Computed values

According to DD-PBE0 on HSE06 geometries, the titanium–carbon complex (Ti<sub>Zr</sub>–C<sub>O</sub>) in m-O<sub>2</sub>Zr (charge -1, spin 1/2, on the O site with 4 Zr at a mean 2.21 Å, about C1 symmetry, nucleus: Zr with 6 O at 2.04 to 2.32 Å and 1 C at 2.26 Å, 2.26 Å from the atom with the most spin) (remark: hardly checked against measurements for such a metal; this charge is never the stable one; the isotropic part is numerically unsure by about 3 MHz; the isotropic part lacks core polarization) has an isotropic ⁹¹Zr HFCC of -24.4 MHz.
According to HSE06, W on Hf's site next to a vacancy of Zr in HfZrO4 (Pc) (polar orthorhombic phase, Hf and Zr in alternate (001) planes, charge -3, spin 1/2, about C1 symmetry, nucleus: Zr with 7 O at 2.03 to 2.26 Å, 3.75 Å from the atom with the most spin) (remark: hardly checked against measurements for such a metal; the isotropic part is numerically unsure by about 3 MHz; the isotropic part lacks core polarization) has an isotropic ⁹¹Zr HFCC of -6.54 MHz.